Calculated properties

Within r²SCAN+rVV10, Rb2SrHgCl6 (P21/c) is found to have a formation enthalpy of -2.04 eV atom⁻¹.